First-principles data

Task: estimate the HSE result for a MnFe₂Pt(100) slab (space group I4/mmm) (thickness t = 7.2 Å) (remark: not the ground state).
Answer: net spin moment 2.73 μ_B/atom

Task: estimate the optB88-vdW result for a BaO₃(010) slab (space group Aea2) (thickness t = 7.1 Å).
Answer: electron affinity (EA) 2.38 eV

Task: estimate the r2SCAN+D3(BJ) result for a freestanding sheet of ScSb₃Se₄Te₂ (space group Pm) (1L nanosheet).
Answer: formation energy from the elements -0.58 eV per atom

Task: estimate the HSE result for Y4ZnSe3 (space group I4/mmm).
Answer: near-Fermi-level density of states (DOS, window half-width ≈ 0.4 eV) 0.368 states/eV per atom

Task: estimate the GGA-PBEsol result for a DyAgSi(10-10) slab (space group P-62m) (thickness t = 6.0 Å).
Answer: calculated electronic band gap 0.00 eV

Task: estimate the r²SCAN result for Ca(In) in Ti₃InN (space group Pm-3m) (site fraction 1/8).
Answer: lattice constant a 4.201 Å, avg. dopant–NN distance (12 neighbors) 3.056 Å and volume change per atom 1.464 %

Task: estimate the vdW-DF2 result for a MnNi₅(100) slab (space group Cmmm) (thickness t = 7.0 Å).
Answer: near-Fermi-level density of states (DOS, window half-width ≈ 0.2 eV) 1.580 states/eV per atom and highest spin magnetic moment among all atomic sites 3.711 μ_B

Task: estimate the r²SCAN result for Mn(Fe) (site 2 of 3) in Fe₇Ni (space group I4/mmm) (site fraction 1/28).
Answer: near-Fermi-level density of states (DOS, window half-width ≈ 0.4 eV) 0.547 states/eV per atom, spin polarization near E_F -51.70 %, net spin magnetic moment per cell 80.04 μ_B and highest spin magnetic moment among all atomic sites 3.277 μ_B

Q: What does HSE give for Ta₂Nb₃V₂N₇ (space group P3m1)?
A: The calculated energy of the lowest unoccupied state relative to the highest occupied state is 0.000 eV.

Q: What does HSE give for V(Co)⁰ in Sc₆RuCo (space group I4/mmm) (32-atom supercell, referenced to the pure elements) (remark: doubtful: it includes the strain energy of another functional's geometry)?
A: The E_f is 1.68 eV.

Q: What does HLE17 give for RbAlPH (space group P63mc)?
A: The calculated E_g (direct) is 3.522 eV.

Task: estimate the HSE result for a RuPt₅Pd₄(101) slab (space group P4/mmm) (thickness t = 10.8 Å) (remark: doubtful).
Answer: near-Fermi-level density of states (DOS, window half-width ≈ 0.2 eV) 0.958 states/eV per atom